Relaxed structures from a DFT study of a free-standing 1.94 nm thick (10-10) film of Al3Ir (P63/mmc); 16 atomic layers, both faces Al-terminated

They can include metastable forms, forms that only their symmetry keeps from distorting, and reference structures, such as a clean host or a free molecule. Many lattices were held, and may come from another functional.

A film (32 Al and 10 Ir atoms), relaxed in PBEsol:
42
Lattice="4.2693 0 0 0 7.7377 0 0 0 33.5" pbc="T T F"
Al 2.133 5.69 7.434
Al 2.133 2.857 7.517
Al 4.267 7.414 7.552
Ir 4.267 1.923 8.757
Al 4.267 4.469 8.826
Al 2.133 0.349 9.218
Ir 2.133 5.61 10.069
Al 2.133 3.022 10.156
Al 4.267 1.624 11.16
Al 4.267 5.834 11.17
Al 2.133 7.171 12.197
Al 2.133 4.491 12.437
Ir 2.133 1.92 12.561
Al 4.268 3.214 13.589
Al 4.267 0.576 13.665
Ir 4.268 5.774 13.671
Al 2.133 5.876 14.833
Al 2.133 1.925 14.973
Al 4.268 4.491 16.053
Al 4.268 7.145 16.138
Ir 4.268 1.953 16.216
Ir 2.133 5.822 17.289
Al 2.133 3.276 17.367
Al 2.133 0.621 17.452
Al 4.268 5.793 18.532
Al 4.268 2.006 18.672
Ir 2.133 1.903 19.835
Al 2.133 4.443 19.84
Al 2.133 7.081 19.917
Ir 4.268 5.787 20.944
Al 4.268 0.621 21.068
Al 4.268 3.301 21.308
Al 2.133 1.964 22.335
Al 2.133 5.49 22.345
Al 4.268 6.889 23.349
Ir 4.268 1.739 23.436
Al 4.268 4.216 24.287
Al 2.133 0.598 24.679
Ir 2.133 5.79 24.748
Al 2.133 3.543 25.954
Al 4.268 6.723 25.988
Al 4.268 1.82 26.071

A film (32 Al and 10 Ir atoms), relaxed in PBEsol:
42
Lattice="4.2693 0 0 0 7.7377 0 0 0 33.5" pbc="T T F"
Al 2.135 5.803 7.331
Al 2.135 1.934 7.501
Al 0 4.461 8.597
Al 0 7.145 8.597
Ir 0 1.934 8.833
Al 2.135 0.608 9.939
Al 2.135 3.26 9.939
Ir 2.135 5.803 10.027
Al 0 1.934 11.229
Al 0 5.803 11.169
Al 2.135 4.483 12.397
Al 2.135 7.123 12.397
Ir 2.135 1.934 12.485
Al 0 0.612 13.669
Al 0 3.257 13.669
Ir 0 5.803 13.661
Al 2.135 1.934 14.927
Al 2.135 5.803 14.874
Al 0 4.482 16.12
Al 0 7.125 16.12
Ir 0 1.934 16.162
Ir 2.135 5.803 17.338
Al 2.135 0.613 17.38
Al 2.135 3.256 17.38
Al 0 1.934 18.626
Al 0 5.803 18.573
Ir 2.135 1.934 19.839
Al 2.135 4.481 19.831
Al 2.135 7.126 19.831
Ir 0 5.803 21.015
Al 0 0.615 21.103
Al 0 3.254 21.103
Al 2.135 1.934 22.331
Al 2.135 5.803 22.271
Ir 0 1.934 23.473
Al 0 4.477 23.561
Al 0 7.129 23.561
Ir 2.135 5.803 24.667
Al 2.135 0.592 24.903
Al 2.135 3.276 24.903
Al 0 5.803 25.999
Al 0 1.934 26.169

A film (32 Al and 10 Ir atoms), relaxed in r2SCAN:
42
Lattice="4.2693 0 0 0 7.7377 0 0 0 33.5" pbc="T T F"
Al 2.133 5.741 7.442
Al 2.133 2.934 7.529
Al 4.267 7.46 7.504
Ir 4.267 1.935 8.75
Al 4.267 4.479 8.821
Al 2.133 0.351 9.168
Ir 2.133 5.61 10.076
Al 2.133 3.014 10.153
Al 4.267 1.646 11.156
Al 4.267 5.804 11.183
Al 2.133 7.155 12.195
Al 2.133 4.48 12.441
Ir 2.133 1.909 12.557
Al 4.268 3.196 13.605
Al 4.268 0.565 13.65
Ir 4.268 5.758 13.682
Al 2.133 5.845 14.842
Al 2.133 1.911 14.967
Al 4.268 4.476 16.068
Al 4.268 7.122 16.129
Ir 4.268 1.934 16.207
Ir 2.133 5.803 17.299
Al 2.133 0.607 17.438
Al 2.133 3.253 17.377
Al 4.268 5.779 18.539
Al 4.268 1.976 18.663
Ir 2.133 1.888 19.823
Al 2.133 4.433 19.855
Al 2.133 7.064 19.9
Ir 4.268 5.777 20.949
Al 4.268 0.61 21.064
Al 4.268 3.285 21.311
Al 2.133 1.934 22.322
Al 2.133 5.514 22.349
Ir 4.268 1.74 23.43
Al 4.268 6.882 23.352
Al 4.268 4.219 24.338
Al 2.133 0.608 24.685
Ir 2.133 5.802 24.755
Al 2.133 3.589 26.001
Al 4.268 6.801 25.977
Al 4.268 1.87 26.063
